With HISS, we obtain for F on O's site in amorphous In-Ga-Zn oxide (In:Ga:Zn = 5:1:6) (mean over sites, Fermi level at the conduction band minimum, against ½F2 and ½O2) (remark: a learned potential made the glass; not checked against measurements; some sites trap no further electrons; some of its traps are shallow in r2SCAN, and may ionise in a larger cell) a formation energy of the defect in the -1 charge state of 0.43 eV. Calculations on an interstitial N2 molecule in amorphous In-Ga-Zn oxide (In:Ga:Zn = 2:1:2) (void-adjacent site where it sits as molecular N2 in charge state 0, neither N bonded to a metal, E_F at the CBM, relative to N2 gas) with HSE06 hybrid DFT (remark: a learned potential made the glass; not checked against measurements; without dispersion; one site in one model) yield a formation energy of the defect in the 0 charge state of 1.22 eV. With RPBE//rev-vdW-DF2, we obtain for CCHN on the mixed aluminum/nickel-terminated NiAl (110) surface (remark: the same calculation in rev-vdW-DF2 missed its lab check) a reaction energy to form it from the gases CH4, NH3 and H2 of 4.73 eV. With optB88-vdW//rev-vdW-DF2, we obtain for Ru(0001) with adsorbed cyclo-BBB (remark: the same calculation in rev-vdW-DF2 missed its lab check; some starts fell apart, so it may be short-lived) a formation energy referenced to gas-phase BH3 and H2 of -2.64 eV. Calculations on an interstitial O2 molecule in amorphous InGaZnO4 of low density (5.53 g/cm³) (at a site beside a void where it rests at charge 0 as a triplet O2 molecule, with O bonded to no metal, and O bonded to no metal, Fermi level at the conduction band minimum, against O2 gas) with HSE06 (relaxed in HSE06) (remark: a learned potential made the glass; not checked against measurements, and a related check on crystals missed; without dispersion; one site in one model; includes a lasting rearrangement of the glass) yield a formation energy of the defect in the -1 charge state of 0.11 eV. With r²SCAN+rVV10//rev-vdW-DF2, we obtain for adsorbed CH2CCHC(CH2)O on the Si-terminated (011) facet of PtSi (axes chosen so that b < a < c) (remark: the same calculation in rev-vdW-DF2 missed its lab check) a reaction energy to form it from the gases CH4, H2O and H2 of 5.09 eV. Calculations on an O vacancy near the o-Hf0.5Zr0.5O2(100)/a-SiO2 interface (5.8 Å into the amorphous SiO2 from interface 2, at a site bonded to 2 Si, Fermi level at the VBM of orthorhombic Hf0.5Zr0.5O2, against O2 molecules) with HISS (remark: one site in one model; not checked against measurements) yield a formation energy, charge state +2 of 1.68 eV, a formation energy, charge state +1 of 3.51 eV and a formation energy, charge state 0 of 4.97 eV. With rev-vdW-DF2, we obtain for SiBr2Cl(ads) on Si-terminated TiSi2(111), C54 phase (remark: this method missed its lab check) a formation energy relative to HCl(g), SiH4(g), HBr(g) and H2(g) of -3.34 eV. With HSE06 hybrid DFT, we obtain for single hydrogen atom at an oxygen vacancy site in amorphous In-Ga-Zn oxide, cation ratio In:Ga:Zn = 3:1:2 (mean over 3 sites with 3 In around the site, Fermi level at the conduction band minimum, against ½O2 and ½H2) (remark: a learned potential made the glass; not checked against measurements) a formation energy of the defect in the +1 charge state of 2.74 eV. With HISS, we obtain for F_i in a-In-Ga-Zn-O (In:Ga:Zn = 2:3:1) (at a site where it rests at charge -1 as a fluoride ion, with F bonded to In at 2.21 Å, In at 2.23 Å, In at 2.44 Å, In at 2.46 Å, Fermi level at the conduction band minimum, against ½F2) (remark: a learned potential made the glass; not checked against measurements; one site in one model) a formation energy of the defect in the -1 charge state of -3.50 eV. Calculations on Ta(N(CH3)2)4N adsorbed on N-terminated ε-TaN(10-11) with r²SCAN+rVV10//rev-vdW-DF2 (remark: the same calculation in rev-vdW-DF2 missed its lab check; some starts fell apart, so it may be short-lived) yield a formation energy (reference phases: Ta(s), CH4(g), NH3(g), H2(g)) of 2.49 eV. Calculations on SiIOC(CH3)(CHC(CH3)(O)) adsorbed on Si-terminated MnP-type RhSi(011) (axes b < a < c) with RPBE//rev-vdW-DF2 (remark: the same calculation in rev-vdW-DF2 missed its lab check) yield an E_form relative to CH4, H2O, SiH4, HI and H2 gases of 4.04 eV.